Computed values

| compound | space group | functional | result |
|---|---|---|---|
| La₆Cu₅Al | Cmmm, No. 65 | r²SCAN | enthalpy of formation -0.15 eV atom⁻¹ |
| TbNi₉In₂ | P4/mbm, No. 127 | r²SCAN | total magnetic moment without the 4f contribution 0.00 μB per formula unit |
| ScZrMoO6 | P42nm | r²SCAN+U | mean Mo spin moment together with the spin it induces in its surroundings 1 μ_B |
| Hf₂MnPd | P4/mmm, No. 123 | r²SCAN | NN Hf–Mn separation 2.73 Å; NN Hf–Pd separation 2.86 Å |
| K₃Sc₂PaTe₆ | C2/m, No. 12 | r²SCAN+rVV10 | Sc 3d partial density of states at the Fermi level per eV per Sc atom 1.46; Pa 6d partial density of states at the Fermi level per eV per Pa atom 0.67; Pa 5f partial density of states at the Fermi level per eV per Pa atom 2.23; Te 5s partial density of states at the Fermi level per eV per Te atom 0.004; Te 5p partial density of states at the Fermi level per eV per Te atom 0.048 |
| RbCaCdBr₅ | C2/c, No. 15 | r²SCAN+SOC | r2SCAN Eg w/ SOC 3.84 eV |
| Mg₁₆ZnAl₁₂ | Cm, No. 8 | r²SCAN | Vzz(Zn) 2.07 ×10²¹ V/m²; Zn-site field-gradient asymmetry parameter 0.93; absolute value of the nuclear quadrupole coupling constant of zinc 6.11 MHz; frequency of the uppermost Zn NQR line 1.63 MHz |
| SmHP₄O₁₂ | P-1, No. 2 | r²SCAN | effective mass of electrons 0.54 m_e |
| Rb₂HfBr₂Cl₄ | I4/mmm, No. 139 | r²SCAN+rVV10 | average atomic basin volume of rubidium from Bader analysis 28.1 Å^3; average atomic basin volume of hafnium from Bader analysis 11.6 Å^3; average atomic basin volume of bromine from Bader analysis 36.4 Å^3; average atomic basin volume of chlorine from Bader analysis 31.7 Å^3 |
| K₆HBr₃Cl₂ | C2/m, No. 12 | r²SCAN+rVV10 | energy above the convex hull 15 meV atom⁻¹; atomisation energy per atom 3.03 eV atom⁻¹; density ρ 2.40 g cm⁻³ |
| Nb5WMn4 | P4/mmm | r²SCAN | shear modulus of elasticity 88.9 GPa; Young's modulus 236 GPa; Poisson's ratio ν 0.33; density ρ 9.74 g cm⁻³; bulk modulus −V(∂P/∂V) 231 GPa; universal anisotropy index A^U 0.69 |
| NbAs | P6₃/mmc, No. 194 | r²SCAN | D(EF) 0.45 per eV per atom |
| Ni₃In | Pm-3m, No. 221 | r²SCAN | Ni 3d partial density of states at the Fermi level per eV per Ni atom 0.75; In 5s partial density of states at the Fermi level per eV per In atom 0.11; In 5p partial density of states at the Fermi level per eV per In atom 0.14 |
| SrPd₂Al₂ | I4/mmm, No. 139 | r²SCAN | lightness (L*) 91; redness (a*) -3; yellowness (b*) 14; chroma in the CIE L*a*b* colour space 14 |
| MoMn2B4 | Immm | r²SCAN | lightness (L*) 78; redness (a*) 0.00; yellowness (b*) 2; chroma in the CIE L*a*b* colour space 2 |
| Sr2HfZrO6 | Fm-3m | r²SCAN | electron DOS effective mass 1.4 m_e; effective density of states in the conduction band at 300 K 4.3e+19 cm^-3; E_CB2 − E_CB1 0.00 eV; effective mass of a hole (m*h) 2.0 m_e; effective hole mass for density of states calculations 5.9 m_e; 300 K effective density of valence-band states NV 3.6e+20 cm^-3 |
| La₄Cu₂Sn₅ | C2/m, No. 12 | r²SCAN | La 5d partial density of states at the Fermi level per eV per La atom 0.54; La 4f partial density of states at the Fermi level per eV per La atom 0.061; Cu 3d partial density of states at the Fermi level per eV per Cu atom 0.068; Sn 5s partial density of states at the Fermi level per eV per Sn atom 0.029; Sn 5p partial density of states at the Fermi level per eV per Sn atom 0.20 |
| Cd2OS | I-42d | r²SCAN | shear modulus of elasticity 16.5 GPa; Young's modulus 46.3 GPa; Poisson's ratio ν 0.41; density ρ 5.59 g cm⁻³; bulk modulus −V(∂P/∂V) 81.2 GPa; universal anisotropy index A^U 2.1 |
| Li₂Tl₂PuSe₄ | C2/m, No. 12 | r²SCAN+rVV10 | NN Li–Se separation 2.52 Å; NN Pu–Se separation 2.84 Å; NN Tl–Se separation 3.31 Å |
| LiMnPuO6 | P-31c | r²SCAN | 300 K effective density of valence-band states NV 1.1e+21 cm^-3; VB1–VB2 splitting in the spin channel of the VBM 0.00 eV; absolute energy difference between the majority- and minority-spin VBMs 0.25 eV |
| La₂Fe₁₇C₂ | C2/m, No. 12 | r²SCAN | local magnetic moment on La -0.20 μ_B; local magnetic moment on C -0.21 μ_B |
| Tl₃Y₂SbSe₆ | C2/m, No. 12 | r²SCAN+rVV10 | NN Sb–Se separation 2.87 Å; NN Y–Se separation 2.87 Å; NN Tl–Se separation 3.27 Å |
| MnFeCrSe₄ | P4₁22, No. 91 | r²SCAN | Vzz(Cr) -0.26 ×10²¹ V/m²; Cr-site field-gradient asymmetry parameter 0.56; absolute value of the nuclear quadrupole coupling constant of chromium 0.947 MHz; frequency of the uppermost Cr NQR line 0.498 MHz |
| Mg₃Pd₂In | P4/mmm, No. 123 | r²SCAN | Pd 4d partial density of states at the Fermi level per eV per Pd atom 0.19; In 5s partial density of states at the Fermi level per eV per In atom 0.079; In 5p partial density of states at the Fermi level per eV per In atom 0.44 |